DFT results

| Crystal | Space group | Theory | Lowest optical phonon frequency at Γ (imaginary shown as negative) [1/cm] |
|---|---|---|---|
| BaPdZn2 | R-3m | optB88-vdW | 50.49 |